CsSrBi (P4/nmm) by PBEsol -> average volume per atom 48.3 Å3/atom